When Se substituting for Os at the I2 intrinsic stacking fault on (0001) in hexagonal Os [P63/mmc] is calculated with r²SCAN (remark: not checked against measurements; the reference site may not be converged), the E_seg at the site nearest the fault plane, negative for binding is -0.874 eV.

When O on P's site at the antiphase boundary on (110) in GaP [F-43m] (after sliding sideways from the ideal structure, charge +1) is calculated with PBEsol on r²SCAN geometries (remark: not checked against measurements; the reference site may not be converged; the charge may not stay on the guest), the E_seg at the site nearest the fault plane, negative for binding is 0.221 eV and the ΔE_seg (most favorable site near the fault, negative = segregation favored) is -0.288 eV.

We ran HSE06 on r²SCAN geometries (VASP) on Fe on In's site at the intrinsic stacking fault on (111) in InAs [F-43m] (charge 0) (remark: not checked against measurements) and found that its E_seg at the site nearest the fault plane, negative for binding is -0.014 eV and its ΔE_seg (most favorable site near the fault, negative = segregation favored) is -0.014 eV.

We ran RPBE on rescaled rev-vdW-DF2 geometries on Sn in place of one Al atom 2.9 Å below the Al-terminated NiAl(100) surface (remark: the same calculation in rev-vdW-DF2 missed its lab check on pure metals) and found that its impurity segregation energy, E(this site) − E(same site type 5.7 Å deep) is -0.11 eV.

When Ca replacing Ti at the peak of the γ-surface path for a 1/3[-12-10] displacement on (10-10) in hexagonal Ti [P63/mmc] is calculated with PBEsol on r²SCAN geometries (remark: not checked against measurements), the E_seg at the site nearest the fault plane, negative for binding is -0.317 eV.

When Al substituting for Cd at the I2 intrinsic stacking fault on (0001) in hexagonal CdSe [P63mc] (charge state +1) is calculated with HSE06 on r²SCAN geometries (VASP) (remark: not checked against measurements; uncertain by about 0.01 eV from the potential step across the fault), the dopant segregation energy at the site closest to the fault plane, taken from the side of the polar fault with the lower dopant energy, negative values meaning segregation is favored is 0.024 eV and the dopant segregation energy at the most favorable site near the fault, taken from the side of the polar fault with the lower dopant energy, negative values meaning segregation is favored is -0.005 eV.

We ran HSE06 on r²SCAN geometries on Fe replacing B at the coherent twin interface with (111) twin plane in cubic BAs [F-43m] (twinned by rotation, not reflection, net charge 0) (remark: not checked against measurements; this method finds another magnetic state) and found that its E_seg at the site nearest the fault plane, negative for binding is -0.112 eV and its E_seg at the near-fault site favoured by r2SCAN but not by this method, negative for binding is -0.042 eV.

We ran RPBE on rescaled rev-vdW-DF2 geometries on substitutional Ir on one Si site 2.7 Å below the Si-terminated IrSi(011) surface (indexed with b < a < c) (remark: the same calculation in rev-vdW-DF2 missed its lab check on pure metals; a whole plane shifted sideways, so it may depend on the slab's size; reference state: a whole plane shifted sideways, so it may depend on the slab's size) and found that its impurity segregation energy, E(this site) − E(same site type 4.5 Å deep) is 0.37 eV.

We ran RPBE on r²SCAN geometries on manganese on an aluminum site at an antiphase domain boundary lying on (110) in cubic IrAl [Pm-3m] (1/2[1-11] translation, with the structure then moved off ideal parallel to the fault plane) (remark: not checked against measurements) and found that its E_seg at the site nearest the fault plane, negative for binding is 0.301 eV and its ΔE_seg (most favorable site near the fault, negative = segregation favored) is 0.187 eV.

We ran BEEF-vdW on rescaled rev-vdW-DF2 geometries on Zr in place of one Co atom 0.9 Å below the Co/Si-terminated CoSi(100) surface (Zr relaxes off the site) (remark: the same calculation in rev-vdW-DF2 missed its lab check on pure metals; run without spin, though it may be magnetic; a host atom moved far off its site) and found that its impurity segregation energy, E(this site) − E(same site type 4.3 Å deep) is -2.91 eV.

When Li interstitial at the (111) intrinsic stacking fault in cubic InSb [F-43m] (charge state +1) is calculated with r²SCAN (VASP) (remark: not checked against measurements; uncertain by about 0.005 eV from the potential step across the fault), the minimum segregation energy over sites in the planar fault, for the side of the polar fault on which the defect has the lower energy, negative if bound to the fault is 0.091 eV and the dopant segregation energy at the most favorable site near the fault, taken from the side of the polar fault with the lower dopant energy, negative values meaning segregation is favored is -0.006 eV.

We ran RPBE on r²SCAN geometries on Si on Al's site at the antiphase boundary on (112) in RuAl [Pm-3m] (with a shift of 1/2[11-1], after sliding sideways from the ideal structure) (remark: not checked against measurements) and found that its E_seg at the site nearest the fault plane, negative for binding is 0.151 eV and its E_seg at the near-fault site favoured by r2SCAN but not by this method, negative for binding is 0.183 eV.